Li2PbGeS2Se2 (P2) / r²SCAN / calculated energy band gap: 2.18 eV
monoclinic Pd<sub>8</sub>InAl<sub>2</sub> (C2/m), (100) face, 6.4 Å film / r²SCAN+D3(BJ) (remark: doubtful: it includes the strain energy of another functional's geometry) / surface energy: 2.15 J/m²
trigonal Sr<sub>2</sub>Ni<sub>4</sub>GeSi (P-3m1) / r²SCAN / a-axis lattice constant: 4.053 Å / c: 10.49 Å
ZrPd3Ge2 (Pmc21), Ti substituting for Zr, 1 in 4 / r²SCAN+SOC (remark: doubtful: it includes the strain energy of another functional's geometry) / substitution energy: 0.61 eV
orthorhombic HfNbN<sub>2</sub> (Pbcm), neutral hafnium vacancy, 32-atom cell / r²SCAN / mean outward relaxation of the nearest neighbours around the defect: 0.086 Å / largest displacement of a host atom: 0.106 Å
monoclinic Ta<sub>4</sub>MoSe<sub>10</sub> (Cm), bismuth-on-tantalum substitution (site 3 of 4), 1 in 12 / HSE06+D3(BJ) / electronic DOS in a window of about ±0.4 eV centered on the Fermi energy: 0.397 states/eV per atom
triclinic CoSb<sub>2</sub>O<sub>3</sub>Br<sub>2</sub> (P-1) / r²SCAN+rVV10 (remark: not the ground state) / largest local spin magnetic moment μ<sub>spin</sub>: 2.569 μB
zinc-blende BP, tellurium-on-boron substitution, 1 in 27 / LDA (remark: doubtful) / calculated largest energy gap near the Fermi level: 0.374 eV; vs experimental value: undoped BP (zinc blende, F-43m): band gap = 2.0 eV
orthorhombic La<sub>3</sub>ZnO (Imma), neutral zinc vacancy, 30-atom cell, from the pure elements / r²SCAN+SOC (remark: doubtful: it includes the strain energy of another functional's geometry) / formation energy E<sub>f</sub>: 1.68 eV
CaAgGe2 (P21/m), (010) surface, 8.5 Å film / r²SCAN / avg. NN distance r<sub>NN</sub>: 2.669 Å / geometric slab thickness excluding atomic radii: 6.717 Å / minimum interatomic distance: 2.438 Å
tetragonal Ta<sub>2</sub>Ge (I4/mcm), (101) face, 8.0 Å film / PBEsol / electronic DOS in a window of about ±0.2 eV centered on the Fermi energy: 0.762 states/eV per atom
tetragonal La<sub>2</sub>AuZn<sub>4</sub>Al<sub>3</sub> (P-4m2), neutral aluminum vacancy (5-fold site), 30-atom cell / HSEsol / electronic DOS in a window of about ±0.4 eV centered on the Fermi energy: 0.429 states/eV per atom
triclinic TlMo<sub>2</sub>O<sub>2</sub>Cl<sub>7</sub> (P-1) / DD-RSH-CAM (remark: doubtful: the result may have an error that comes from the set-up or the analysis) / largest local spin magnetic moment μ<sub>spin</sub>: 0.532 μB
zinc-blende CdS (F-43m), Re substituting for Cd, 1 in 16 / LDA (remark: doubtful: it includes the strain energy of another functional's geometry) / substitution energy: 4.00 eV
tetragonal Cu<sub>2</sub>AlFeS<sub>4</sub> (I-4) / N12 / formation energy from the elements: -0.44 eV atom⁻¹
CoNi2Cu2 (P-3m1), Mn substituting for Co, 1 in 7 / r²SCAN / electronic DOS in a window of about ±0.4 eV centered on the Fermi energy: 0.720 states/eV per atom / spin polarization near E<sub>F</sub>: -58.46 % / total spin moment m<sub>s</sub> of the cell: 24.03 μB / largest local spin magnetic moment μ<sub>spin</sub>: 3.518 μB
orthorhombic MnCr<sub>2</sub>TeO<sub>8</sub> (Cmmm), (010) face, 9.6 Å film / MS0 (remark: not the ground state) / net magnetization: 0.75 μB per atom
rhombohedral Hf<sub>6</sub>TiN<sub>7</sub> (R-3m) / PET-MAD-S 1.6 (machine-learned potential) / bulk modulus: 231 GPa
monoclinic Ru<sub>3</sub>Pt<sub>2</sub>Ni (Cm) / PBEsol (remark: without LO-TO splitting) / highest Γ-point phonon frequency: 259 cm⁻¹
tetragonal Cd<sub>4</sub>O<sub>2</sub>SeS (I-4) / MACE-MPA-0 (machine-learned potential) / speed of sound (shear waves, polycrystal): 1.742 km s⁻¹ / Debye temperature Θ<sub>D</sub> from the average sound velocity: 210.4 K
Cu2I3 (Cc), (010) surface, 6.1 Å film / HSE06 / electronic DOS in a window of about ±0.2 eV centered on the Fermi energy: 1.059 states/eV per atom
orthorhombic Al<sub>2</sub>NP (Pmc2<sub>1</sub>) / HLE17 / m<sub>e</sub>*: 0.28 mₑ
monoclinic CaMg<sub>2</sub>Zn<sub>9</sub> (C2/m) / PBEsol (remark: doubtful: it relaxed to a cell whose proportions differ from the given one's by over 8%) / electronic DOS in a window of about ±0.4 eV centered on the Fermi energy: 0.291 states/eV per atom
orthorhombic Cd<sub>2</sub>OS (Pnma), neutral cadmium self-interstitial, 32-atom cell / r²SCAN / total spin moment m<sub>s</sub> of the cell: 0.000 μB / largest local spin magnetic moment μ<sub>spin</sub>: 0.000 μB
monoclinic LiPoO<sub>2</sub>Br (P2<sub>1</sub>/m), (001) face, 7.2 Å film / HSE06 / EA: 3.76 eV
cubic Mo<sub>3</sub>Zn<sub>2</sub>N (P4<sub>1</sub>32) / PBEsol / formation energy from the elements: -0.25 eV atom⁻¹
rock-salt PbPo, (001) face, 6.6 Å film / HSE06 / avg. NN distance r<sub>NN</sub>: 3.074 Å / geometric slab thickness excluding atomic radii: 3.528 Å / minimum interatomic distance: 3.074 Å
monoclinic Sr<sub>4</sub>Au<sub>5</sub>Ge<sub>3</sub> (Cm), indium-on-gold substitution (site 4 of 5), 1 in 15 / PBEsol / electronic DOS in a window of about ±0.4 eV centered on the Fermi energy: 0.357 states/eV per atom
orthorhombic Cu<sub>2</sub>InSn (Pmmn) / rMS-RPBEl (remark: doubtful: it includes the strain energy of another functional's geometry) / formation energy from the elements: -0.02 eV atom⁻¹
orthorhombic PtAu<sub>3</sub> (Pmm2), neutral gold vacancy (site 3 of 3), 32-atom cell / r²SCAN+rVV10 / electronic DOS in a window of about ±0.4 eV centered on the Fermi energy: 0.420 states/eV per atom
orthorhombic La<sub>2</sub>Au<sub>4</sub>AgGa<sub>3</sub> (C222), lithium-on-gold substitution (site 2 of 3), 1 in 12 / MACE-MPA-0 (machine-learned potential) / substitution energy: 0.29 eV
monoclinic Ni<sub>7</sub>Al<sub>3</sub> (C2/m), neutral aluminum vacancy (next to 2 Al and 10 Ni), 30-atom cell, Ni-rich / r²SCAN / formation energy E<sub>f</sub>: 1.75 eV